{"compound": "tetragonal YNi₂B₂C", "space_group": "#139", "system": "under an applied pressure of 3 GPa", "observed": "YNi2B2C (I4/mmm) at ambient pressure: a = 3.526 Å (298 K)", "method": "PBE", "cell length a [Å]": 3.527, "lattice constant c [Å]": 10.34, "D_calc [g/cm³]": 6.193, "mean nearest-neighbour distance [Å]": 1.853, "shortest B nearest-neighbour distance [Å]": 1.491, "distance from B to its farthest first-shell neighbor [Å]": 1.491}